| compound | symmetry | system | theory | remark | result |
|---|---|---|---|---|---|
| Mo$_{3}$Al | Pm$\bar{3}$n, no. 223 | V_Mo–He complex, V_Mo-trapped He, 10 Mo/4 Al coordination, V_Mo formation counted, referenced to He(g) and pure Mo | RPBE on rescaled r2SCAN geometries | not checked against measurements | solution energy (without zero-point energy) 4.64 eV; solution energy (with zero-point energy from r2SCAN) 4.72 eV |
| Al$_{3}$O$_{3}$N with an amorphous structure | - | reaction Al-N + NH3 → Al-NH2 + H-N of one molecule with one Al-N bond, at one 1.88 Å bond picked for a low transition state and for a low product, with the attacked Al bonded to 4 O and 1 N, and the leaving N to 4 Al at angles of 89°, 109° and 110° to the bond | PBE0-D3(BJ) on r2SCAN+rVV10 geometries | barely checked against measurements; a learned potential made the glass; other bonds change too; probably about 0.2 eV too low, to judge by coupled cluster on molecules; the search is unsure in glasses with a metal; includes the molecule's move from another atom, where it may react more easily; the attacked bond doesn't fully break | activation barrier (from the molecule's lowest state beside the bond) 0.94 eV |
| acac dissociation from adsorbed Al(C$_{2}$H$_{5}$)$_{2}$(acac) on Al-terminated Ni$_{2}$Al$_{3}$(10$\bar{1}$1) | - | acac: acetylacetonate | rev-vdW-DF2 | this method missed its lab check; no saddle was found on the path | energy of the proposed path's top above the adsorbed reactant 1.07 eV; energy of the proposed path's top relative to the gas-phase reactant -1.70 eV |
| near-surface O diffusion into the Al-terminated RuAl(100) slab | - | O_ads → O_sub for the weakest-bound of 7 adatoms per cell (9.8 atoms nm⁻²), minimum-energy sites, subsurface site taken within the first 2.15 Å, coadsorbates staying on the surface | RPBE on rescaled rev-vdW-DF2 geometries | not checked against measurements; the layer reconstructs the surface, and other reconstructions may be lower; a whole plane shifted sideways, so it may depend on the slab's size; the saddle leads to a state with another adatom moved | overall barrier (without zero-point energy) 1.04 eV |
| decomposition of SiHCl$_{3}$* to SiCl$_{3}$* + H* over silicon-terminated Mo$_{3}$Si(110) with preadsorbed chlorine (8.9 atoms/nm²) | - | periodic surface cell of 1.35 square nanometres | rev-vdW-DF2 | this method missed its lab check on clean surfaces' barriers; the layer rearranges into a higher form than its reference, and a lower one may exist; DFT didn't follow the whole path | activation barrier from the adsorbed reactant 2.58 eV; energy of the transition state relative to the gas-phase reactant 2.28 eV |
| GaAs | - | nearest-neighbor Si$_{As}$–Ga$_{As}$ pair, charge +1, spin 1, about Cs symmetry, nucleus: Ga with 3 As at 2.43 to 2.46 Å and 1 Ga at 2.58 Å, 2.58 Å from the atom with the most spin | HSE06 | the ground state is unsure; the isotropic part lacks core polarization | principal ⁶⁹Ga hyperfine value (smallest in size) 19.0 MHz; principal ⁶⁹Ga hyperfine value (middle in size) 19.5 MHz; principal ⁶⁹Ga hyperfine value (largest in size) 90.5 MHz |
| zincblende ZnS | F$\bar{4}$3m, no. 216 | nearest-neighbor H$_{i}$–Na$_{Zn}$ pair, global-minimum configuration found for each charge state | HSE06 | the pair may not be bound; not checked against measurements | transition level above valence band (0/-2) 2.83 eV; pressure coefficient of the transition level's height above the valence band (0/-2) 1 meV/GPa; pressure coefficient of the transition level's depth below the conduction band (0/-2) 62 meV/GPa |
| fluorinated monoclinic HfO2(-111), with 18.3 F per nm² | - | W atom (bonded to 6 F) of intact adsorbed WF6, coverage 0.76 per nm² | r2SCAN ΔSCF on r2SCAN+rVV10 geometries | not checked against measurements; the surface is metastable, as it has a lower form; a bond of the surface opens; less sure, as electrons probably drifted into a level that the hole pulls down; less sure for a transition metal in a compound | core-level W 4f7/2 binding-energy shift (relative to W bonded to 6 F in gaseous WF6) -0.11 eV; final-state (screening) part of the W 4f7/2 shift (relative to W bonded to 6 F in gaseous WF6) -1.16 eV |